| crystal | symmetry | case | functional | remark | highest Γ-point phonon frequency [cm-1] |
|---|---|---|---|---|---|
| indium gallium aluminum arsenide In3Ga3AlAs7 | R3m | constrained to the In3Ga3AlSb7 lattice | SevenNet-l3i5 (machine-learned potential) | without LO-TO splitting | 264 |